Calculated properties

crystal	system	theory	remark	photon energy of vertical emission on hole capture at charge -1, if radiative [eV]
m-hafnium oxide	interstitial titanium (Ti_i), net spin 0 μB at charge 0 and 1 μB at charge -1	HISS	the spin is unsure; a lower electronic state was found; the host also self-traps holes; such values missed their lab check	4.99